First-principles data

TaWSi₄ (P-1)
functional: r²SCAN
a-axis lattice constant: 3.238 angstrom
b lattice parameter: 4.593 angstrom
unit-cell edge length c: 6.485 angstrom
ρ_calc: 9.474 g/cm^3
mean nearest-neighbour distance: 2.632 angstrom
average distance from Ta to its 10 nearest neighbors: 2.662 angstrom